Relaxed structures from a DFT study of Fe on Si's site at the Si core of the basal 30° Shockley partial in SiC (P63mc)

They can include metastable forms and reference structures, such as a clean host or a free molecule. Learned potentials proposed many of the starting structures, and made any amorphous part.

The defect in the dipole's cell (C448FeSi447, net moment 4 μB), relaxed in r2SCAN:
896
Lattice="19.1785 -20.1684 -0.681 18.2296 20.1684 0.7312 0 0 12.3107" pbc="T T T"
Si 11.869 0.265 0.047
Si 20.818 -2.198 0.136
C 15.396 -0.329 0.088
C 17.269 -17.957 0.185
Si 20.835 -17.333 0.191
C 20.888 -15.442 0.242
C 20.897 -5.352 0.247
Si 19.105 -4.727 0.232
C 19.052 -2.832 0.161
C 24.432 -2.8 0.188
Si 15.491 -2.218 0.194
Si 26.209 -2.137 0.198
C 15.551 -15.434 0.279
Si 19.113 -14.809 0.252
C 19.139 -12.912 0.284
C 24.503 -12.927 0.32
Si 15.582 -12.287 0.319
Si 20.921 -12.287 0.291
C 15.59 -10.402 0.324
C 20.93 -10.397 0.311
Si 17.366 -9.77 0.303
Si 22.714 -9.763 0.331
C 17.36 -7.878 0.287
C 22.705 -7.861 0.323
Si 15.58 -7.259 0.3
Si 20.918 -7.243 0.291
C 15.561 -5.374 0.273
Si 13.781 -4.755 0.312
Si 24.473 -4.696 0.282
C 13.742 -2.862 0.276
Si 10.25 -2.318 0.337
C 13.803 -12.903 0.36
C 10.254 -10.39 0.426
C 26.288 -10.404 0.39
Si 12.033 -9.773 0.374
C 12.031 -7.892 0.356
Si 10.251 -7.285 0.417
Si 26.285 -7.212 0.396
C 10.248 -5.413 0.421
C 26.281 -5.3 0.362
Si 28.072 -9.768 0.455
C 28.067 -7.856 0.48
Si 8.478 -4.785 0.495
Si 29.895 -4.699 0.545
C 8.486 -2.907 0.535
C 31.673 -5.351 0.597
C 29.94 -2.801 0.604
Si 4.998 -2.222 0.65
Si 8.667 0.247 0.592
C 3.219 -2.845 0.665
Si 31.754 -2.192 0.689
C 5.074 -0.328 0.748
C 31.88 -0.297 0.834
Si 3.325 0.312 0.776
Si 35.421 0.321 0.833
Si 30.142 0.344 0.908
C 3.425 2.203 0.871
Si 7.051 2.787 0.938
C 8.849 2.114 0.99
C 30.202 2.242 1.022
Si 33.739 2.845 0.956
C 7.092 4.685 0.997
Si 5.304 5.338 0.965
Si 7.114 7.86 1.045
Si 28.479 2.971 1.14
Si 10.701 5.296 1.124
Si 32.016 5.375 1.065
C 10.694 7.211 1.127
C 28.489 4.827 1.16
Si 26.709 5.42 1.239
C 26.706 7.297 1.23
Si 12.476 7.853 1.208
Si 28.484 7.905 1.17
C 12.466 9.753 1.218
Si 24.925 10.399 1.227
C 24.928 12.28 1.223
Si 12.473 12.923 1.249
C 24.998 2.252 1.315
C 12.5 4.684 1.26
C 23.182 4.753 1.322
Si 16.079 5.35 1.329
Si 21.404 5.373 1.343
C 16.054 7.246 1.285
C 21.384 7.264 1.309
Si 17.829 7.876 1.305
Si 23.153 7.897 1.284
C 17.818 9.765 1.293
C 23.149 9.776 1.265
Si 14.25 10.39 1.263
Si 19.597 10.399 1.292
C 14.254 12.291 1.283
C 19.603 12.292 1.299
Si 17.828 12.915 1.308
Si 23.158 12.908 1.269
C 17.852 14.804 1.339
C 23.173 14.791 1.3
Si 16.081 15.438 1.338
Si 21.41 15.43 1.336
Si 25.073 0.352 1.437
C 14.342 2.19 1.423
C 19.707 2.216 1.429
Si 12.526 2.786 1.355
Si 17.919 2.837 1.428
Si 23.223 2.865 1.372
C 17.866 4.726 1.359
C 16.132 17.333 1.398
Si 17.922 17.963 1.415
C 23.342 -0.297 1.527
Si 19.807 0.321 1.536
C 18.002 19.858 1.492
C 18.06 -0.321 1.576
Si 14.453 0.299 1.601
C 19.93 -17.964 1.714
Si 18.166 -17.331 1.732
C 16.394 -2.845 1.733
C 21.73 -2.822 1.698
Si 18.15 -2.209 1.688
Si 23.501 -2.181 1.691
C 12.664 -0.351 1.695
C 18.213 -15.441 1.784
Si 16.444 -14.806 1.817
Si 21.792 -14.819 1.794
C 16.466 -12.913 1.848
C 21.816 -12.919 1.826
Si 18.246 -12.291 1.827
C 18.256 -10.402 1.841
Si 20.036 -9.77 1.847
C 14.692 -7.879 1.847
C 20.029 -7.873 1.831
Si 18.246 -7.252 1.82
C 18.225 -5.364 1.783
C 23.581 -5.336 1.824
Si 16.441 -4.738 1.794
Si 21.782 -4.718 1.78
C 27.207 -2.722 1.817
Si 12.828 -2.234 1.808
Si 12.918 -12.274 1.908
Si 23.605 -12.296 1.858
C 12.924 -10.397 1.904
C 23.607 -10.398 1.878
Si 14.698 -9.77 1.864
Si 25.393 -9.761 1.92
C 25.387 -7.849 1.924
Si 12.911 -7.265 1.883
Si 23.596 -7.232 1.867
C 12.893 -5.379 1.867
Si 11.113 -4.758 1.944
Si 27.191 -4.655 1.906
Si 9.362 -9.774 1.974
C 9.361 -7.899 1.961
Si 7.588 -7.276 2.021
Si 28.966 -7.224 2.036
C 7.597 -5.401 2.045
C 11.067 -2.832 1.951
C 28.976 -5.318 2.053
Si 5.838 -4.751 2.104
Si 7.665 -2.26 2.117
Si 29.052 -2.159 2.144
Si 32.581 -4.722 2.16
C 5.876 -2.857 2.163
C 32.632 -2.825 2.227
Si 2.348 -2.21 2.215
C 7.827 -0.368 2.195
Si 34.431 -2.201 2.265
C 2.42 -0.315 2.292
Si 0.666 0.316 2.312
Si 6.026 0.286 2.277
Si 27.635 0.55 2.346
C 34.521 -0.306 2.362
Si 32.762 0.329 2.399
C 6.126 2.174 2.444
Si 4.344 2.818 2.429
C 29.274 -0.293 2.453
C 32.844 2.219 2.491
C 4.395 4.711 2.487
Si 9.783 2.726 2.62
Si 31.092 2.861 2.562
C 9.794 4.645 2.626
C 31.123 4.75 2.61
Si 8.003 5.308 2.561
C 8.011 7.221 2.588
C 27.62 2.369 2.703
Si 29.368 5.418 2.691
C 29.372 7.296 2.7
Si 9.796 7.849 2.655
C 9.788 9.755 2.683
Si 11.57 10.392 2.748
Si 25.852 2.918 2.824
C 25.827 4.791 2.797
Si 13.398 5.329 2.8
Si 24.054 5.397 2.844
C 13.378 7.231 2.762
C 24.042 7.282 2.82
Si 15.156 7.866 2.812
Si 20.494 7.884 2.846
Si 25.816 7.903 2.776
C 15.145 9.759 2.808
C 20.486 9.77 2.83
C 25.814 9.777 2.758
Si 16.926 10.394 2.829
Si 22.262 10.402 2.809
C 11.57 12.3 2.774
C 16.932 12.291 2.842
C 22.267 12.29 2.811
Si 15.153 12.915 2.831
Si 20.495 12.914 2.839
C 11.609 2.135 2.897
C 22.356 2.23 2.93
C 15.193 4.713 2.868
C 20.528 4.736 2.894
Si 18.746 5.361 2.89
C 18.722 7.255 2.851
C 15.178 14.808 2.862
C 20.516 14.801 2.869
Si 18.749 15.435 2.887
C 18.795 17.329 2.944
C 26.055 -0.247 2.99
Si 22.446 0.335 3.047
C 17.039 2.206 2.976
Si 15.241 2.824 2.951
Si 20.577 2.848 2.953
C 15.404 -0.334 3.132
C 20.699 -0.311 3.094
Si 17.15 0.311 3.09
C 19.05 -2.833 3.241
Si 20.815 -2.199 3.216
C 17.268 -17.96 3.262
Si 20.834 -17.342 3.264
C 20.883 -15.457 3.316
Si 19.11 -14.816 3.329
C 15.562 -5.375 3.347
C 20.895 -5.354 3.325
Si 19.104 -4.728 3.311
C 13.743 -2.866 3.333
C 24.449 -2.787 3.264
Si 15.492 -2.222 3.259
Si 26.237 -2.118 3.282
Si 11.793 0.254 3.296
C 15.55 -15.436 3.355
C 13.796 -12.904 3.434
C 19.13 -12.92 3.36
C 24.506 -12.927 3.395
Si 15.571 -12.287 3.39
Si 20.912 -12.298 3.374
C 15.586 -10.402 3.396
C 20.927 -10.405 3.394
Si 17.362 -9.769 3.378
Si 22.71 -9.769 3.413
C 12.032 -7.892 3.433
C 17.359 -7.877 3.362
C 22.704 -7.866 3.402
Si 15.58 -7.26 3.376
Si 20.917 -7.245 3.368
C 26.283 -5.3 3.437
Si 13.782 -4.757 3.384
Si 24.479 -4.69 3.359
C 10.254 -10.389 3.504
C 26.288 -10.405 3.468
Si 12.034 -9.774 3.45
Si 28.071 -9.768 3.532
Si 10.252 -7.287 3.485
Si 26.285 -7.213 3.473
C 10.247 -5.416 3.492
C 28.067 -7.856 3.557
Si 8.476 -4.791 3.584
Si 29.894 -4.7 3.627
C 8.474 -2.918 3.645
Si 10.229 -2.317 3.597
C 31.673 -5.351 3.675
C 3.22 -2.845 3.736
C 29.936 -2.803 3.694
Si 5 -2.223 3.719
Si 31.748 -2.187 3.774
C 5.084 -0.329 3.791
Si 3.33 0.309 3.833
Si 8.595 0.261 3.841
C 31.86 -0.293 3.931
Si 35.422 0.319 3.912
C 3.429 2.197 3.946
Si 30.102 0.352 4.004
Si 7.038 2.8 4.023
Si 33.739 2.845 4.033
Si 5.302 5.339 4.044
C 8.815 2.137 4.086
C 30.205 2.24 4.107
C 7.086 4.693 4.076
Si 32.015 5.374 4.141
Si 7.116 7.86 4.122
C 10.219 -0.507 4.16
Si 28.474 2.928 4.227
C 28.485 4.803 4.242
Si 10.703 5.296 4.197
C 10.694 7.211 4.202
Si 28.485 7.907 4.248
C 12.505 4.688 4.33
Si 26.711 5.415 4.317
C 26.708 7.295 4.308
Si 12.476 7.852 4.285
C 12.466 9.753 4.295
C 23.149 9.776 4.343
Si 14.25 10.39 4.34
Si 24.926 10.4 4.304
C 24.928 12.281 4.299
Si 12.473 12.923 4.327
Si 23.158 12.908 4.345
C 24.998 2.261 4.389
Si 12.539 2.796 4.426
Si 23.224 2.866 4.446
C 17.865 4.725 4.437
C 23.182 4.754 4.399
Si 16.077 5.348 4.407
Si 21.405 5.373 4.42
C 16.053 7.245 4.363
C 21.384 7.265 4.387
Si 17.829 7.876 4.383
Si 23.153 7.897 4.361
C 17.818 9.765 4.37
Si 19.597 10.399 4.37
C 14.254 12.291 4.36
C 19.603 12.292 4.377
Si 17.828 12.915 4.386
C 17.853 14.804 4.417
C 23.174 14.792 4.373
Si 16.081 15.438 4.416
Si 21.41 15.43 4.411
Si 25.113 0.37 4.497
C 14.359 2.191 4.495
C 19.704 2.215 4.507
Si 17.916 2.835 4.506
C 16.133 17.333 4.476
Si 17.922 17.962 4.493
C 23.363 -0.289 4.588
Si 19.797 0.32 4.615
C 18.003 19.857 4.571
C 18.042 -0.32 4.657
Si 14.538 0.298 4.663
C 19.933 -17.964 4.794
Si 18.166 -17.335 4.809
C 21.856 -12.978 4.849
C 16.383 -2.841 4.812
C 21.734 -2.82 4.772
Si 18.143 -2.208 4.766
Si 23.506 -2.174 4.763
C 12.848 -0.366 4.751
C 18.211 -15.448 4.858
Si 16.441 -14.805 4.893
Si 21.799 -14.838 4.858
C 16.446 -12.912 4.915
Si 18.225 -12.288 4.894
Si 23.612 -12.302 4.944
C 18.246 -10.4 4.916
Si 14.704 -9.776 4.943
Si 20.025 -9.774 4.927
C 14.704 -7.892 4.925
C 20.025 -7.869 4.907
Si 18.242 -7.251 4.897
Si 23.598 -7.231 4.942
C 12.927 -5.418 4.944
C 18.221 -5.362 4.861
C 23.583 -5.335 4.897
Si 16.435 -4.736 4.872
Si 21.783 -4.717 4.856
C 27.198 -2.731 4.898
Si 12.874 -2.261 4.881
Si 12.92 -12.274 4.987
C 12.926 -10.396 4.982
C 23.605 -10.403 4.96
Si 25.392 -9.763 4.998
C 9.364 -7.891 5.04
C 25.388 -7.849 5.002
Si 12.929 -7.286 4.961
Si 11.153 -4.838 5.018
Si 27.189 -4.658 4.984
C 11.168 -3.009 5.02
Si 9.364 -9.771 5.052
Si 7.587 -7.278 5.101
Si 28.966 -7.226 5.114
C 7.589 -5.406 5.125
C 28.973 -5.322 5.131
Si 5.828 -4.757 5.183
Si 32.583 -4.724 5.237
C 5.843 -2.871 5.242
Si 7.603 -2.253 5.198
Si 29.023 -2.148 5.223
C 32.637 -2.828 5.302
Si 2.354 -2.211 5.292
Si 34.434 -2.201 5.341
C 7.617 -0.361 5.295
C 2.438 -0.316 5.368
C 34.527 -0.307 5.438
Si 0.675 0.314 5.391
Si 5.931 0.299 5.368
C 29.162 -0.262 5.514
Si 32.774 0.331 5.468
C 6.106 2.182 5.525
Si 4.339 2.822 5.509
C 32.849 2.221 5.569
Si 31.096 2.864 5.637
C 4.399 4.705 5.566
Si 8.007 5.308 5.637
Si 9.802 2.739 5.688
C 9.8 4.652 5.703
C 31.126 4.752 5.688
C 8.014 7.221 5.665
Si 9.797 7.848 5.732
C 27.591 2.372 5.777
Si 29.371 5.421 5.761
C 13.376 7.229 5.84
C 29.374 7.297 5.776
C 9.789 9.755 5.76
C 25.815 9.779 5.835
Si 11.571 10.392 5.825
C 10.246 -0.516 5.899
Si 25.837 2.928 5.899
C 15.191 4.713 5.949
C 25.821 4.798 5.876
Si 13.395 5.326 5.881
Si 24.051 5.4 5.922
C 18.722 7.255 5.928
C 24.041 7.284 5.898
Si 15.155 7.865 5.889
Si 20.494 7.884 5.924
Si 25.817 7.904 5.853
C 15.144 9.758 5.885
C 20.486 9.77 5.907
Si 16.926 10.394 5.907
Si 22.262 10.403 5.887
C 11.57 12.3 5.851
C 16.932 12.29 5.92
C 22.268 12.292 5.888
Si 15.153 12.915 5.909
Si 20.496 12.915 5.916
C 15.179 14.806 5.939
C 20.518 14.802 5.947
C 25.948 -0.285 6.046
C 11.64 2.154 5.957
C 22.36 2.23 6.007
Si 15.237 2.823 6.032
Si 20.579 2.847 6.03
C 20.529 4.736 5.971
Si 18.747 5.361 5.968
Si 18.75 15.436 5.965
C 18.798 17.33 6.022
Si 22.458 0.336 6.114
Si 27.59 0.554 6.14
C 17.036 2.206 6.058
C 15.396 -0.329 6.243
C 20.708 -0.311 6.167
Si 11.87 0.265 6.202
Si 17.146 0.312 6.188
C 17.269 -17.958 6.342
Si 20.834 -17.337 6.348
C 19.052 -2.832 6.316
C 24.432 -2.8 6.342
Si 15.491 -2.218 6.349
Si 20.818 -2.199 6.291
C 15.552 -15.433 6.435
C 20.887 -15.442 6.397
Si 19.106 -14.81 6.395
C 19.05 -12.93 6.415
Fe 20.92 -12.29 6.449
C 17.359 -7.875 6.444
Si 20.915 -7.246 6.448
C 15.561 -5.374 6.428
C 20.896 -5.353 6.402
Si 19.104 -4.727 6.387
Si 24.473 -4.696 6.437
C 13.742 -2.862 6.431
Si 26.208 -2.137 6.353
C 13.801 -12.903 6.517
C 24.515 -12.933 6.477
Si 15.579 -12.287 6.474
C 15.588 -10.402 6.479
C 26.291 -10.404 6.545
C 20.918 -10.316 6.497
Si 12.035 -9.774 6.53
Si 17.363 -9.768 6.459
Si 22.716 -9.765 6.498
C 12.032 -7.892 6.511
C 22.709 -7.856 6.48
Si 15.58 -7.259 6.455
C 26.281 -5.3 6.516
Si 13.78 -4.755 6.467
Si 10.25 -2.319 6.492
C 10.255 -10.391 6.581
Si 28.073 -9.768 6.609
C 28.068 -7.856 6.635
Si 10.252 -7.286 6.572
Si 26.286 -7.211 6.551
C 10.249 -5.414 6.577
Si 8.479 -4.786 6.651
Si 29.895 -4.699 6.7
C 8.487 -2.907 6.691
Si 8.669 0.246 6.747
C 31.673 -5.351 6.752
C 3.219 -2.846 6.82
C 29.94 -2.801 6.759
Si 4.998 -2.223 6.805
Si 31.754 -2.192 6.844
C 5.074 -0.33 6.903
Si 3.325 0.309 6.931
C 31.88 -0.297 6.99
Si 35.421 0.32 6.99
C 3.426 2.199 7.027
Si 30.142 0.344 7.064
C 8.851 2.112 7.145
Si 7.054 2.784 7.093
Si 33.739 2.846 7.112
Si 5.311 5.331 7.119
C 30.202 2.242 7.178
C 7.097 4.681 7.152
Si 32.016 5.375 7.221
Si 7.122 7.859 7.2
Si 28.48 2.972 7.295
C 28.49 4.827 7.316
Si 10.701 5.296 7.279
C 10.694 7.211 7.281
Si 28.486 7.905 7.326
C 12.5 4.683 7.415
Si 26.709 5.42 7.395
C 16.054 7.246 7.44
C 26.707 7.298 7.386
Si 12.475 7.853 7.363
Si 23.153 7.897 7.439
C 12.466 9.753 7.373
C 17.818 9.765 7.448
C 23.149 9.776 7.421
Si 14.25 10.39 7.418
Si 19.597 10.399 7.448
Si 24.926 10.399 7.382
C 14.254 12.291 7.438
C 24.928 12.28 7.378
Si 12.473 12.923 7.404
Si 23.158 12.908 7.425
C 24.998 2.252 7.47
Si 12.526 2.786 7.51
Si 23.223 2.865 7.527
C 17.866 4.726 7.514
C 23.182 4.753 7.477
Si 16.079 5.35 7.484
Si 21.404 5.373 7.498
C 21.384 7.264 7.465
Si 17.829 7.876 7.46
C 19.603 12.292 7.455
Si 17.828 12.915 7.463
C 17.852 14.804 7.494
C 23.173 14.791 7.456
Si 16.081 15.438 7.494
Si 21.41 15.43 7.492
Si 25.073 0.353 7.592
C 14.342 2.19 7.579
C 19.707 2.216 7.584
Si 17.919 2.837 7.583
C 16.132 17.333 7.554
Si 17.922 17.963 7.571
C 18.002 19.858 7.649
C 18.059 -0.321 7.731
C 23.343 -0.297 7.682
Si 19.807 0.321 7.691
Si 18.15 -2.209 7.843
Si 23.501 -2.181 7.846
Si 14.453 0.299 7.757
C 19.931 -17.961 7.873
Si 18.167 -17.328 7.889
C 18.216 -15.437 7.941
Si 21.808 -14.815 7.942
C 18.222 -5.358 7.939
Si 16.439 -4.735 7.949
Si 21.782 -4.716 7.934
C 16.393 -2.843 7.888
C 21.73 -2.821 7.853
C 12.664 -0.351 7.85
Si 16.447 -14.802 7.973
C 16.464 -12.909 8.008
C 21.892 -12.925 8.038
Si 18.248 -12.276 7.982
Si 23.639 -12.288 8.02
C 18.253 -10.391 7.999
C 23.62 -10.393 8.037
Si 14.699 -9.77 8.022
Si 20.027 -9.744 8.015
C 14.692 -7.879 8.003
C 20.021 -7.851 7.997
Si 12.911 -7.265 8.039
Si 18.242 -7.244 7.978
Si 23.599 -7.228 8.023
C 12.893 -5.379 8.023
C 23.582 -5.332 7.979
C 27.207 -2.721 7.973
Si 12.828 -2.234 7.963
Si 12.921 -12.274 8.067
C 12.925 -10.397 8.061
Si 9.363 -9.774 8.129
Si 25.401 -9.757 8.077
C 9.361 -7.899 8.117
C 25.39 -7.846 8.08
Si 11.113 -4.758 8.099
Si 27.191 -4.654 8.061
C 11.067 -2.832 8.106
Si 7.588 -7.277 8.177
Si 28.967 -7.224 8.191
C 7.597 -5.401 8.2
C 28.976 -5.318 8.208
Si 5.838 -4.751 8.26
Si 32.581 -4.722 8.315
C 5.876 -2.857 8.318
Si 7.665 -2.26 8.272
Si 29.052 -2.159 8.299
C 32.632 -2.825 8.382
Si 2.347 -2.21 8.37
Si 34.431 -2.201 8.42
C 7.828 -0.369 8.35
C 2.419 -0.315 8.448
Si 6.027 0.285 8.432
C 34.521 -0.306 8.518
Si 0.667 0.317 8.469
Si 27.635 0.55 8.502
C 29.274 -0.293 8.609
Si 32.762 0.33 8.555
C 6.129 2.172 8.6
C 32.845 2.22 8.647
Si 4.348 2.816 8.583
C 4.404 4.707 8.64
Si 31.092 2.861 8.718
Si 8.006 5.308 8.716
C 8.016 7.221 8.744
Si 9.784 2.726 8.776
C 9.795 4.645 8.782
C 31.124 4.751 8.766
Si 29.369 5.419 8.847
Si 9.798 7.849 8.811
C 9.79 9.755 8.838
C 27.62 2.369 8.859
C 13.377 7.231 8.917
C 29.374 7.296 8.857
Si 25.816 7.903 8.931
C 25.814 9.777 8.913
Si 11.571 10.393 8.903
C 11.571 12.3 8.929
Si 25.852 2.918 8.979
C 15.193 4.713 9.024
C 20.528 4.736 9.049
C 25.827 4.791 8.952
Si 13.397 5.329 8.956
Si 18.746 5.361 9.046
Si 24.054 5.397 9
C 18.721 7.255 9.006
C 24.042 7.282 8.976
Si 15.156 7.866 8.967
Si 20.494 7.884 9.001
C 15.145 9.759 8.963
C 20.486 9.77 8.985
Si 16.926 10.394 8.985
Si 22.262 10.402 8.964
C 16.932 12.291 8.998
C 22.267 12.29 8.966
Si 15.153 12.915 8.986
Si 20.495 12.914 8.994
C 15.178 14.807 9.017
C 20.516 14.801 9.025
Si 18.749 15.435 9.043
C 26.055 -0.247 9.145
C 11.609 2.135 9.053
C 17.039 2.206 9.131
C 22.356 2.23 9.085
Si 15.241 2.824 9.106
Si 20.577 2.848 9.108
C 18.795 17.329 9.1
C 20.7 -0.31 9.249
Si 17.15 0.311 9.245
Si 22.446 0.336 9.202
C 15.404 -0.333 9.288
C 17.27 -17.956 9.419
Si 20.838 -17.331 9.421
C 19.05 -2.831 9.397
C 24.449 -2.786 9.419
Si 15.491 -2.221 9.415
Si 20.815 -2.198 9.371
Si 26.237 -2.117 9.437
C 15.553 -15.433 9.512
C 20.892 -15.436 9.473
Si 19.116 -14.803 9.482
C 19.144 -12.907 9.513
Si 20.926 -12.271 9.52
C 20.931 -10.386 9.546
Si 17.363 -9.767 9.538
C 17.357 -7.875 9.521
Si 15.579 -7.258 9.533
Si 20.916 -7.235 9.528
C 15.561 -5.374 9.503
C 20.896 -5.347 9.483
Si 13.781 -4.757 9.54
Si 19.103 -4.725 9.467
Si 24.48 -4.688 9.515
C 13.742 -2.866 9.488
Si 11.793 0.255 9.451
C 13.803 -12.903 9.595
C 24.524 -12.923 9.561
Si 15.581 -12.285 9.554
C 15.588 -10.401 9.556
C 26.294 -10.402 9.624
Si 12.034 -9.774 9.606
Si 22.716 -9.759 9.565
C 12.032 -7.892 9.589
C 22.704 -7.858 9.557
Si 10.251 -7.287 9.64
Si 26.287 -7.21 9.628
C 10.247 -5.416 9.647
C 26.283 -5.299 9.593
C 10.254 -10.389 9.659
Si 28.075 -9.767 9.688
C 28.069 -7.855 9.712
Si 8.476 -4.791 9.74
C 31.672 -5.351 9.831
Si 29.894 -4.7 9.782
C 8.474 -2.917 9.801
C 29.936 -2.803 9.849
Si 10.229 -2.317 9.753
C 3.22 -2.845 9.892
Si 4.999 -2.222 9.874
Si 31.748 -2.187 9.929
C 5.083 -0.327 9.947
Si 3.329 0.311 9.988
Si 8.595 0.262 9.996
C 31.86 -0.293 10.086
Si 35.423 0.322 10.067
C 3.429 2.202 10.101
Si 30.102 0.352 10.159
C 8.815 2.138 10.241
Si 7.039 2.801 10.178
Si 33.739 2.847 10.189
C 7.087 4.694 10.232
Si 5.306 5.344 10.199
C 10.219 -0.507 10.315
C 30.204 2.24 10.262
Si 32.018 5.375 10.298
Si 7.126 7.861 10.282
Si 28.474 2.928 10.382
C 28.485 4.803 10.398
Si 10.703 5.297 10.353
C 10.694 7.212 10.359
Si 12.476 7.852 10.441
Si 28.485 7.907 10.404
C 24.998 2.261 10.544
C 12.505 4.688 10.486
Si 26.711 5.415 10.473
C 16.053 7.245 10.518
C 21.384 7.265 10.542
C 26.708 7.295 10.463
Si 17.828 7.876 10.538
Si 23.153 7.897 10.516
C 12.466 9.753 10.451
C 17.818 9.765 10.526
C 23.149 9.776 10.498
Si 14.25 10.39 10.496
Si 19.597 10.399 10.525
Si 24.926 10.4 10.459
C 14.254 12.291 10.515
C 19.603 12.292 10.533
C 24.928 12.282 10.454
Si 12.473 12.923 10.482
Si 17.828 12.915 10.541
Si 23.158 12.909 10.5
C 23.174 14.792 10.528
Si 12.539 2.796 10.582
Si 23.224 2.866 10.602
C 17.865 4.725 10.592
C 23.182 4.754 10.554
Si 16.077 5.348 10.562
Si 21.405 5.373 10.575
C 17.853 14.804 10.572
Si 16.081 15.438 10.571
Si 21.41 15.431 10.567
C 16.133 17.333 10.631
Si 17.922 17.963 10.649
C 23.363 -0.288 10.743
Si 25.113 0.37 10.653
C 14.359 2.191 10.651
C 19.704 2.216 10.663
Si 17.916 2.835 10.662
C 18.003 19.859 10.727
C 18.041 -0.319 10.812
Si 14.538 0.298 10.819
Si 19.797 0.32 10.771
C 19.934 -17.958 10.948
C 21.735 -2.818 10.929
Si 18.143 -2.208 10.922
Si 23.506 -2.173 10.919
C 12.848 -0.366 10.907
Si 18.168 -17.328 10.966
C 18.217 -15.437 11.017
Si 21.791 -14.808 11.025
C 18.221 -5.361 11.016
Si 16.435 -4.736 11.028
Si 21.785 -4.713 11.012
C 16.383 -2.841 10.967
Si 12.874 -2.261 11.037
Si 16.446 -14.804 11.051
C 16.47 -12.91 11.082
C 21.82 -12.91 11.062
Si 12.921 -12.273 11.143
Si 18.251 -12.286 11.061
Si 23.612 -12.292 11.088
C 12.925 -10.396 11.138
C 18.257 -10.398 11.074
C 23.612 -10.395 11.11
Si 14.704 -9.775 11.1
Si 20.036 -9.762 11.081
C 14.703 -7.892 11.081
C 20.027 -7.867 11.066
Si 12.928 -7.285 11.116
Si 18.243 -7.249 11.054
Si 23.598 -7.229 11.098
C 12.927 -5.418 11.1
C 23.583 -5.333 11.053
Si 27.189 -4.658 11.14
C 27.198 -2.731 11.054
Si 9.364 -9.77 11.207
Si 25.396 -9.759 11.152
C 9.364 -7.89 11.195
C 25.389 -7.847 11.157
Si 11.153 -4.837 11.173
C 11.167 -3.008 11.176
Si 7.587 -7.278 11.256
Si 28.966 -7.225 11.27
C 7.589 -5.405 11.28
C 28.974 -5.322 11.287
Si 5.828 -4.756 11.338
Si 32.583 -4.724 11.392
C 5.843 -2.87 11.398
Si 7.602 -2.251 11.354
Si 2.354 -2.209 11.448
Si 29.023 -2.148 11.378
C 32.637 -2.828 11.458
Si 34.434 -2.201 11.496
C 7.615 -0.358 11.45
C 2.438 -0.313 11.523
Si 0.675 0.318 11.545
Si 5.929 0.303 11.523
C 34.527 -0.306 11.592
Si 32.774 0.331 11.623
C 29.162 -0.263 11.669
C 6.102 2.188 11.68
C 32.848 2.221 11.724
Si 4.334 2.832 11.663
C 4.39 4.722 11.719
Si 9.802 2.74 11.843
Si 31.096 2.864 11.792
C 31.126 4.752 11.843
Si 8.007 5.31 11.794
C 8.017 7.221 11.826
C 27.59 2.372 11.932
C 9.8 4.652 11.859
Si 29.37 5.421 11.916
C 29.375 7.297 11.931
Si 9.799 7.849 11.89
C 9.79 9.755 11.917
C 25.821 4.798 12.031
Si 13.395 5.326 12.037
C 13.376 7.229 11.996
Si 15.155 7.865 12.045
Si 25.816 7.904 12.008
C 15.144 9.758 12.041
C 25.815 9.779 11.99
Si 11.572 10.393 11.981
Si 22.262 10.403 12.042
C 11.57 12.3 12.007
C 22.268 12.292 12.043
C 10.245 -0.515 12.055
C 11.639 2.154 12.112
Si 25.837 2.929 12.054
C 15.191 4.713 12.105
C 20.529 4.736 12.126
Si 18.747 5.361 12.123
Si 24.051 5.401 12.077
C 18.722 7.255 12.083
C 24.041 7.284 12.053
Si 20.494 7.884 12.079
C 20.486 9.77 12.063
Si 16.926 10.394 12.062
C 16.932 12.29 12.075
Si 15.153 12.915 12.064
Si 20.496 12.915 12.072
C 15.179 14.807 12.095
C 20.518 14.802 12.102
Si 18.75 15.436 12.12
C 25.948 -0.285 12.202
C 17.036 2.206 12.214
C 22.36 2.23 12.162
Si 15.237 2.823 12.187
Si 20.579 2.847 12.185
C 18.798 17.331 12.177
C 20.708 -0.31 12.322
Si 17.146 0.312 12.343
Si 22.458 0.336 12.27
Si 27.59 0.554 12.296
